Simulation summary

PBE0-D3(BJ)//ωB97X-D3(BJ) gives the reactant complex of the gas-phase ligand exchange Mo((CH3)3CN)2(N(CH3)2)2 + SiH2Cl2 → Mo((CH3)3CN)2(N(CH3)2)Cl + SiH2ClN(CH3)2 (singlet state) (remark: not checked against measurements) a H − H(separated reactants) at 298 K of -34.2 kJ mol⁻¹.
ωB97M-V//ωB97X-D3(BJ) predicts that the reactant adduct in the vapor-phase protolysis step Ti(CH$_{3}$)Cl$_{3}$ + H$_{2}$O$_{2}$ → Ti(CH$_{3}$)(OOH)Cl$_{2}$ + HCl (singlet state) (remark: not checked against measurements) has a H − H(separated reactants) at 298 K of -38.8 kJ mol⁻¹.
PBE0-D3(BJ)//ωB97X-D3(BJ) predicts that the product complex of the gas-phase ligand exchange MoO2(acac)2 + AlCl3 → MoO2(acac)Cl + Al(acac)Cl2 (singlet; acac: acetylacetonate) (remark: not checked against measurements) has a H − H(separated reactants) at 298 K of -196.4 kJ mol⁻¹.
PBE0-D3(BJ)//ωB97X-D3(BJ) gives the reactant complex of the gas-phase abstraction Zn(CH3)2 + NH2 → Zn(CH2)(CH3) + NH3 (doublet) (remark: not checked against measurements) a H − H(separated reactants) at 298 K of -55.3 kJ mol⁻¹.
PW6B95-D3(BJ)//ωB97X-D3(BJ) predicts that the product complex of the gas-phase abstraction Cu(hfac)(cod) + OH → Cu(cyclo[CH2CH2CHCHCH2CHCHCH])(hfac) + H2O (doublet; cod: 1,5-cyclooctadiene, hfac: hexafluoroacetylacetonate) (remark: not checked against measurements) has a H − H(separated reactants) at 298 K of -164.7 kJ mol⁻¹.
PBE0-D3(BJ)//ωB97X-D3(BJ) gives the initial complex formed between IrCl(CO)$_{2}$ and HI in the gas phase before the oxidative-addition step that yields IrHClI(CO)$_{2}$ (singlet state) (remark: not checked against measurements) a H − H(separated reactants) at 298 K of -72.3 kJ mol⁻¹.
ωB97M-V//ωB97X-D3(BJ) predicts that the product complex of the gas-phase abstraction Ni(tmeda)Cl2 + NH2 → Ni(CH3N(CH3)CH2CHN(CH3)CH3)Cl2 + NH3 (doublet; tmeda: tetramethylethylenediamine) (remark: not checked against measurements; spin-contaminated) has a H − H(separated reactants) at 298 K of -124.5 kJ mol⁻¹.
r2SCAN-D4//ωB97X-D3(BJ) predicts that the encounter complex for gas-phase conversion of TaHI$_{4}$ and BH$_{3}$ into TaH$_{2}$I$_{3}$ and BH$_{2}$I by ligand exchange (singlet state) (remark: not checked against measurements) has a H − H(separated reactants) at 298 K of -140.0 kJ mol⁻¹.
r2SCAN-D4//ωB97X-D3(BJ) predicts that an intermediate of the gas-phase reaction CoCp(CO)2 + Si(OH)(OSiH3)3 → Co(OH)(CO)2 + Si(OSiH3)3(cyclo[CHCHCHCHCH]) (singlet, with both the old and the new bonds, off the path; second reactant: a molecular model of a lone silanol; surface modeled: silica) (remark: not checked against measurements) has a H − H(separated reactants) at 298 K of 175.9 kJ mol⁻¹.
ωB97M-V//ωB97X-D3(BJ) gives the pre-reaction complex of the gas-phase insertion SiH$_{2}$I$_{2}$ + SiHCl → SiH$_{2}$ClSiHI$_{2}$ (singlet state) (remark: not checked against measurements) a H − H(separated reactants) at 298 K of -27.9 kJ mol⁻¹.
ωB97M-V//ωB97X-D3(BJ) predicts that the reactant adduct in the vapor-phase protolysis step NiCl$_{2}$ + CH$_{3}$SH → Ni(CH$_{3}$S)Cl + HCl (spin triplet) (remark: not checked against measurements) has a H − H(separated reactants) at 298 K of -92.3 kJ mol⁻¹.
PBE0-D3(BJ)//ωB97X-D3(BJ) gives the reactant complex of the gas-phase protolysis NbH3Cp2 + HCl → NbH2Cp2Cl + H2 (singlet state) (remark: not checked against measurements) a H − H(separated reactants) at 298 K of -33.3 kJ mol⁻¹.
PBE0-D3(BJ)//ωB97X-D3(BJ) predicts that the product complex of the gas-phase silylation Ni(CH2CHCH2)Cp + Si2Cl6 → Ni(SiCl3)Cp + SiCl3CH2CHCH2 (singlet state) (remark: not checked against measurements) has a H − H(separated reactants) at 298 K of -119.5 kJ mol⁻¹.
ωB97M-V//ωB97X-D3(BJ) gives the pre-reaction complex of the gas-phase protolysis Nb(OH)₂Cl₃ + H₂O → Nb(OH)₃Cl₂ + HCl (S = 0) (remark: not checked against measurements) a H − H(separated reactants) at 298 K of -68.3 kJ mol⁻¹.
ωB97M-V//ωB97X-D3(BJ) gives the reactant complex of the gas-phase protolysis TaHCp2(OH)2 + H2O → TaCp2(OH)3 + H2 (singlet) (remark: not checked against measurements) a H − H(separated reactants) at 298 K of -33.5 kJ mol⁻¹.
r2SCAN-D4//ωB97X-D3(BJ) predicts that the product complex of the gas-phase protolysis Rh(hfac)(CO)2 + H2O2 → Rh(OOH)(CO)2 + Hhfac (singlet; Hhfac: hexafluoroacetylacetone (enol), hfac: hexafluoroacetylacetonate) (remark: not checked against measurements) has a H − H(separated reactants) at 298 K of 44.2 kJ mol⁻¹.